Simulation summary

* Tl2CuMnCl6 [C2/m], all spins aligned parallel: HSE12 maximum site-projected spin moment 4.308 Bohr magnetons
* Cd3MnS3Se [Amm2]: TASK maximum site-projected spin moment 4.443 Bohr magnetons
* K2TiFCl4 [P4/mmm]: OFR2 maximum site-projected spin moment 0.859 Bohr magnetons
* ZnCuMo2O8 [P-1], at 4 GPa: r2SCAN maximum site-projected spin moment 0.651 Bohr magnetons